Compound; Space group; Case; Method; Result
Sc₃Al₅O₁₂; Ia3̄d; -; DFT (r2SCAN); "density ρ 3.86 g cm⁻³; energy relative to competing phases 27 meV per atom; cohesion energy 6.69 eV per atom"
La36W5SeO72; P-1; -; DFT (r2SCAN); "density ρ 6.52 g cm⁻³; energy relative to competing phases 10 meV per atom; cohesion energy 6.84 eV per atom"
PtSc₇Hf₁₆N₁₆; Fmmm; non-spin-polarized; DFT (r2SCAN); "density ρ 10.63 g cm⁻³; cohesion energy 6.80 eV per atom; electronic density of states at the Fermi level N(EF) 0.389 per eV per atom"
Nb₂PdTe₆; C2/m; -; vdW-DF3-opt2; "density ρ 7.33 g cm⁻³; energy relative to competing phases 22 meV per atom; electronic density of states at the Fermi level N(EF) 0.24 per eV per atom"